{"compound": "low-density amorphous structure of InGaZnO4 at 4.75 grams per cubic centimetre", "system": "O atom (bonded to 1 In and 2 Ga; 3.88 Å from the defect) at an O vacancy holding one H (charge +1; as H on metal; the missing O was bonded to 2 In and 1 Zn; nearest metals In at 1.7 Å, In at 2.4 Å, Ga at 3.1 Å, Zn at 3.3 Å and In at 3.6 Å)", "method": "HSE06 on r2SCAN geometries", "remark": "such values missed their lab check; a learned potential made the glass", "quadrupole coupling C_Q of ¹⁷O [MHz]": 5.57}